DFT results

| compound | space group | system | functional | result | measured |
|---|---|---|---|---|---|
| cubic ZrOSe(001) slab | P2_13, no. 198 | t_film = 8.7 Å | DFT-PBEsol | E_vac − E_VBM 4.61 eV | - |
| trigonal ordered CdSe0.5Te0.5(11-20) slab | P3m1, no. 156 | t_film = 4.4 Å | HSEsol | calculated bandgap energy 3.04 eV | - |
| tetragonal HfTi2N3 | I4/mmm, no. 139 | neutral hafnium vacancy defect, supercell of 30 atoms | DFT-PBEsol | electronic density of states near the Fermi level (within about 0.4 eV) 0.330 states/eV per atom | - |
| rock-salt AlN | - | - | DFT-PBE | longitudinal sound speed in the polycrystalline material 11.54 km/s; transverse sound velocity v_t of the polycrystalline aggregate 7.286 km/s; θ_D from the mean sound velocity 1171 K | AlN (P63mc): longitudinal speed of sound 10.45 km/s (ceramic, sintered, 4-6 um grains, 1-2% voids), transverse speed of sound 6280 m/s (ceramic), Debye temperature 988 K (300 K) |
| InGaSe3 | R3m | - | PBE+D4 | min. optical phonon freq. at Γ (imag. as negative) 31.44 cm-1 | - |
| monoclinic Pd2PtNi12 | C2/m, no. 12 | - | DFT (LDA) | magnetic moment per atom 0.57 μ_B/atom | - |
| orthorhombic PdNiGe2(010) slab | Pmn2_1, no. 31 | t_film = 5.6 Å | DFT-PBE | γ_surf 1.27 J/m² | - |
| monoclinic Be6Te5Se | Cm, no. 8 | - | DFT-PBE | volume per atom 21.8 Å3/atom | - |